First-principles data

## Mo at the Σ3 (111) symmetric tilt boundary about [11̄0] in bcc W, substituted for W, areal solute concentration 2.87 atoms/nm²
PBEsol + Landauer transport results
remark: the same calculation in r2SCAN missed its lab check on pure metals' clean boundaries; may not be converged
additional specific resistance due to the solute: 0 fΩ m²
Sharvin-corrected specific resistance: 1.41 fΩ m²
mean reflection coefficient for electrons: 56.8 %
ballistic Landauer conductance per unit area: 0.4019 ×10¹⁵ S/m²